DFT results

At the GGA-PBEsol level, PdAg2 (space group P-3m1) (on the lattice of PdZn2) shows a mean density of states in a window of roughly ±0.2 eV centred on EF of 0.326 states/eV per atom and a mean Fermi velocity ⟨vF⟩ of 8.831 10⁵ m/s.

According to PET-OMat-S+D3(BJ) (machine-learned potential), GaInTe2 (space group P3m1) (+2.4% biaxial strain in the (0001) plane, other dimensions held) (remark: without LO-TO splitting) has a highest optical phonon frequency at Γ of 230 cm^-1.

At the HSE level, Ga6PdY (space group P4/mmm) (remark: doubtful) shows a mean density of states in a window of roughly ±0.2 eV centred on EF of 0.244 states/eV per atom.

According to M05, SSe2Sr3 (space group P-3m1) has a calculated smallest valence-to-conduction band gap at the same k-point of 4.912 eV.

According to GGA-PBEsol, rutile GeO2 (-1% uniaxial strain along [001]) has an energy relative to the unstrained structure of 1.256 meV atom⁻¹ and an axial stress under uniaxial loading (tensile positive) of -4.274 GPa.

At the r²SCAN level, O7P2Sr2 (space group C2/m) shows a unit-cell parameter a of 7.167 Å, a cell parameter along the b axis of 9.622 Å, a lattice parameter c of 4.771 Å, a mass per unit volume of 3.576 g/cm3, an avg. NN distance rNN of 1.703 Å and a conventional unit cell angle β of 99.67 deg. When O7P2Sr2 (α, Pna21) is measured, the density is 3.65 g/cm³ (X-ray).

According to MS-PBEl, CHfNbSn (space group P-3m1) has a V/N of 16 Å3/atom.

At the GGA-PBEsol level, S8Sn2TaZr (space group C2/m) shows a bulk elastic modulus of 37 GPa.

According to HSE, F6FeLi (space group R-3) has a calculated band-gap energy of 4.0 eV.

According to SevenNet-l3i5 (machine-learned potential), NiTaTi (space group Fmmm) has a bulk elastic modulus of 181 GPa.

At the DD-PBE0 level, Cs2GeF2Cl4 (space group I4/mmm) (+1% biaxial strain in the (001) plane) shows a calculated band-gap energy of 6.8 eV.

According to PET-OMat-S (machine-learned potential), MnPbF6 (space group P-1) (on the lattice of MnSnF6) has a highest phonon frequency at q = 0 for the cell used in the calculation of 573.4 cm^-1.